Simulation summary

1. cobalt cluster (n = 3) on a monolayer WSe2 support, unreacted on the surface: r²SCAN+rVV10 (remark: this method missed its lab check; rests on an intact structure that is metastable against reacting with the surface) energy of the heaped or upright form less the flat-lying form -0.73 eV
2. 3-atom molybdenum cluster adsorbed on θ-TaN(0001) whose next N sites are all filled by NH, unreacted on the surface: RPBE (remark: the same calculation in r2SCAN+rVV10 missed its lab check; rests on an intact structure that is metastable against reacting with the surface; an idealized termination) energy of the heaped or upright form less the flat-lying form -2.26 eV
3. a 4-atom Mo cluster on α-cristobalite SiO2(101) with 4.9 Cl per nm², unreacted with the surface: HSE06+D3(BJ)//r²SCAN+rVV10 (remark: the same calculation in r2SCAN+rVV10 missed its lab check; a much lower form may have been missed; rests on an intact structure that is metastable against reacting with the surface; the flat form may be barely stable, or a saddle) energy of the heaped or upright form less the flat-lying form -1.30 eV
4. Mo 5-mer on monolayer hexagonal BN, unreacted on the surface: r²SCAN+rVV10 (remark: this method missed its lab check) energy of the heaped or upright form less the flat-lying form -1.15 eV
5. clean MgO(100) surface with an adsorbed Rh_6 cluster, unreacted on the surface: HSE06+D3(BJ)//r²SCAN+rVV10 (remark: the same calculation in r2SCAN+rVV10 missed its lab check; the program warned about an electronic state) energy of the heaped or upright form less the flat-lying form -1.53 eV
6. a 5-atom Mo cluster on bare α-Al2O3(0001), unreacted with the surface: PBEsol (remark: the same calculation in r2SCAN+rVV10 missed its lab check; the program warned about an electronic state; the flat form isn't level) energy of the heaped or upright form less the flat-lying form -0.47 eV
7. a 3-atom Sb cluster on bare AlN(10-10), unreacted with the surface: PBEsol (remark: the same calculation in r2SCAN+rVV10 missed its lab check) energy of the heaped or upright form less the flat-lying form 1.43 eV
8. a 6-atom Pt cluster on bare wurtzite ZnO(10-10), unreacted with the surface: HSE06+D3(BJ)//r²SCAN+rVV10 (remark: the same calculation in r2SCAN+rVV10 missed its lab check; rests on an intact structure that is metastable against reacting with the surface; the program warned about an electronic state) energy of the heaped or upright form less the flat-lying form -0.65 eV
9. adsorbed Cu cluster of size n = 2 on Si(110) whose top Si atoms each carry one H, unreacted on the surface: rev-vdW-DF2 (remark: the same calculation in r2SCAN+rVV10 missed its lab check; rests on an intact structure that is metastable against reacting with the surface) energy of the heaped or upright form less the flat-lying form 0.15 eV
10. a 5-atom Ru cluster on TiN(111), with a full layer of O in the places of the next N, unreacted with the surface: r²SCAN+rVV10 (remark: this method missed its lab check; an idealized termination) energy of the heaped or upright form less the flat-lying form -1.17 eV
11. a 4-atom Rh cluster on Cu(100), unreacted with the surface: RPBE (remark: the same calculation in r2SCAN+rVV10 missed its lab check; a larger cell may hold a lower, longer shape) energy of the heaped or upright form less the flat-lying form 1.62 eV
12. a 2-atom Ag cluster on graphene, unreacted with the surface: r²SCAN+rVV10 (remark: this method missed its lab check) energy of the heaped or upright form less the flat-lying form -0.13 eV
13. a 5-atom Ta cluster on monolayer MoS2, unreacted with the surface: PBEsol (remark: the same calculation in r2SCAN+rVV10 missed its lab check; rests on an intact structure that is metastable against reacting with the surface) energy of the heaped or upright form less the flat-lying form -1.26 eV
14. 2-atom Ir cluster on bare β-Si3N4(0001), unreacted on the surface: PBEsol (remark: the same calculation in r2SCAN+rVV10 missed its lab check; the surface is metastable, as it has a lower form) energy of the heaped or upright form less the flat-lying form 4.73 eV
15. 5-atom Nb cluster on the W(110) surface, unreacted on the surface: RPBE (remark: the same calculation in r2SCAN+rVV10 missed its lab check) energy of the heaped or upright form less the flat-lying form 1.22 eV
16. 5-atom Au cluster on Ru(0001), with a full layer of H in fcc hollows, unreacted on the surface: r²SCAN+rVV10 (remark: this method missed its lab check; rests on an intact structure that is metastable against reacting with the surface; the flat form isn't level) energy of the heaped or upright form less the flat-lying form -0.05 eV
17. clean TiC(100) surface with an adsorbed Cu_6 cluster, unreacted on the surface: PBEsol (remark: the same calculation in r2SCAN+rVV10 missed its lab check) energy of the heaped or upright form less the flat-lying form 0.28 eV
18. 5-atom W cluster on bare WC(0001), ending in W, unreacted on the surface: PBEsol (remark: the same calculation in r2SCAN+rVV10 missed its lab check) energy of the heaped or upright form less the flat-lying form 1.01 eV
19. clean GaN(10-10) surface with an adsorbed Sb_5 cluster, unreacted on the surface: rev-vdW-DF2 (remark: the same calculation in r2SCAN+rVV10 missed its lab check; a larger cell may hold a lower, longer shape) energy of the heaped or upright form less the flat-lying form 1.14 eV
20. 4-atom Co cluster on the Al(111) surface, unreacted on the surface: r²SCAN+rVV10 (remark: this method missed its lab check; a larger cell may hold a lower, longer shape; rests on an intact structure that is metastable against reacting with the surface) energy of the heaped or upright form less the flat-lying form 0.81 eV
21. cluster of 5 Ru atoms on the clean rutile TiO2(110) surface, unreacted on the surface: rev-vdW-DF2 (remark: the same calculation in r2SCAN+rVV10 missed its lab check; depends on the slab's thickness) energy of the heaped or upright form less the flat-lying form -1.55 eV
22. 5-atom Pt cluster on the unpassivated (001) surface of β-Mo2N-type tetragonal W2N, unreacted on the surface: r²SCAN+rVV10 (remark: this method missed its lab check; rests on an intact structure that is metastable against reacting with the surface; the program warned about an electronic state; the slab's magnetism may be an artefact; the surface is metastable, as it has a lower form) energy of the heaped or upright form less the flat-lying form 2.66 eV
23. 3-atom Ru cluster on bare β-Mo2N(001), unreacted on the surface: PBEsol (remark: the same calculation in r2SCAN+rVV10 missed its lab check; rests on an intact structure that is metastable against reacting with the surface; the heaped form may be barely stable, or a saddle) energy of the heaped or upright form less the flat-lying form 1.86 eV
24. 6-atom Mo cluster on the Co(0001) surface, unreacted on the surface: r²SCAN+rVV10 (remark: this method missed its lab check; a larger cell may hold a lower, longer shape; rests on an intact structure that is metastable against reacting with the surface) energy of the heaped or upright form less the flat-lying form 0.61 eV